Calculated properties

optB88-vdW predicts that a sheet of Ga2SeS (two layers, parallel, Se over S) (remark: doubtful) has an electron affinity of 4.60 eV. HSE06@PBE predicts that a sheet of Bi2 Se2 Te1 (two layers, parallel, Se over Se) has an electron affinity of 4.55 eV.